Calculated properties

Q: What does DD-PBE0 on HSE06 geometries give for C on Si's site next to interstitial C in diamond cubic Si in Fd-3m (charge -1, spin 1/2, about C2v symmetry, nucleus: Si with 4 Si at 2.34 to 2.36 Å, 5.49 Å from the atom with the most spin, mean of 4 alike) (remark: the isotropic part lacks core polarization)?
A: The Si-29 contact hyperfine constant is -10.7 MHz and the anisotropic ²⁹Si hyperfine constant b (A∥ = a + 2b) is -0.92 MHz.